{"formula": "Ti3Cu", "sg": "P4/mmm", "xc": "r2SCAN", "K0 [GPa]": 126}
{"formula": "tetragonal HfSH2", "sg": "No. 107", "xc": "HSE06", "calculated direct gap Eg,dir [eV]": 1.810}